Crystal & System & Functional & Remark & Initial-state Zn 1s binding-energy shift (relative to its element's mean in the defect-free film) [eV] & Initial-state Zn 1s binding-energy shift (relative to the same atom without the defect) [eV] \\
\hline
amorphous In-Zn oxide (In:Zn = 1:3) & Zn atom (with a share of the trapped electrons; neighbours O at 1.93, 1.95 and 2.08 Å; nearest metal Zn at 2.44 Å; 1.69 Å from the defect) at an O vacancy holding one H (charge -1; as H on metal; the missing O was bonded to 4 Zn; nearest metals Zn at 1.3 Å, Zn at 1.7 Å, Zn at 1.7 Å, Zn at 2.8 Å and In at 3.3 Å) & r2SCAN & not checked against measurements; a learned potential made the glass; it may ionize in a larger cell; metals trap two of the electrons, and in HSE06 such forms are almost never as stable as charge +1; includes a lasting rearrangement of the glass; without the cell's charged background, about 0.2 eV higher per unit of positive charge; with the core hole its sign may differ & 0.50 & 0.58 \\
amorphous InGaZnO4 of low density (5.53 g/cm³) & Zn atom (bonded to 3 O and 1 H; to 4 O without the defect; 1.88 Å from the defect) at an O vacancy holding two H (charge 0; as two H on metals; the missing O was bonded to 2 In and 2 Zn; nearest metals In at 2.0 Å, Zn at 2.2 Å, In at 2.3 Å, Zn at 2.5 Å and Zn at 3.5 Å) & r2SCAN & not checked against measurements; a learned potential made the glass; with the core hole its sign may differ & 0.56 & 0.33 \\
a-InGaZnO (In:Ga:Zn = 2:1:2) & Zn atom (bonded to 4 O and 1 H; to 4 O without the defect; 1.75 Å from the defect) at interstitial H (charge -1; as H on metal; nearest metals Zn at 1.6 Å, Zn at 1.7 Å, Ga at 2.8 Å, Zn at 3.3 Å and Ga at 3.3 Å) & r2SCAN & not checked against measurements; a learned potential made the glass; usually not the lowest form at this charge; without the cell's charged background, about 0.2 eV higher per unit of positive charge; with the core hole its sign may differ & 0.15 & 0.61 \\
a-InGaZnO (In:Ga:Zn = 1:3:6) & Zn atom (bonded to 3 O and 1 H; to 4 O without the defect; 1.77 Å from the defect) at an O vacancy holding one H (charge -1; as H on metal; the missing O was bonded to 1 In, 1 Ga and 2 Zn; nearest metals Ga at 1.9 Å, Zn at 2.0 Å, Zn at 2.3 Å, In at 2.9 Å and Zn at 3.5 Å) & r2SCAN & not checked against measurements; a learned potential made the glass; it may ionize in a larger cell; metals trap two of the electrons, and in HSE06 such forms are almost never as stable as charge +1; without the cell's charged background, about 0.2 eV higher per unit of positive charge; with the core hole its sign may differ & 1.05 & 0.82 \\